Calculated properties

HSE06 hybrid DFT gives FeYSr2O6 (#225) a shear modulus (VRH average) of 71.83 GPa, an E_Hill of 186.0 GPa, an elastic stiffness coefficient c11 of 298.0 GPa, an elastic stiffness coefficient c12 of 77.70 GPa, an elastic stiffness coefficient c44 of 53.60 GPa and a maximum spin magnetic moment on a single atom of 2.832 Bohr magnetons.
r²SCAN+rVV10 gives Sb3AsN12 (#160) a density of 3.987 g/cc, an average nearest-neighbour interatomic distance of 1.762 Å, an a-axis lattice constant of 6.226 Å, a cell length c of 22.64 Å and a mean distance between the nitrogen site and the 3 closest atoms of 1.872 Å.